DFT results

1. monoclinic ordered Ge0.5Si0.5O2 [Cc], -1.6% biaxial strain in the (001) plane: DFT-PBE strain-induced change in total energy 2.070 meV atom⁻¹, avg. in-plane stress (+ = tension) -1.123 GPa